Computed values

Calculations on a sheet of ordered In₀.₅Ga₀.₅Te (180°-twisted bilayer, Te-on-Ga stacking) with HSE06@PBE yield a theoretical Eg^dir of 1.511 eV.
Calculations on a sheet of CdBr2 (two layers, parallel, Br over a deeper Br) with HSEsol yield a theoretical Eg^dir of 4.206 eV.